Computed values

Mg<sub>2</sub>Ga<sub>2</sub>TeS<sub>4</sub> (P-3m1, no. 164) by rev-vdW-DF2 => total magnetic moment per atom 0.00 μB per atom